Calculated properties

r²SCAN+rVV10//rev-vdW-DF2 gives the reaction Ru(EtCp)(dmpd)* + O* → Ru(cyclo[C(CHCH3)CHCHCHCH])(dmpd)* + OH* on Ru(10-11) (dmpd: 2,4-dimethylpentadienyl) (remark: the same calculation in rev-vdW-DF2 missed its lab check) a ΔE‡ from the separately adsorbed reactants of 1.66 eV.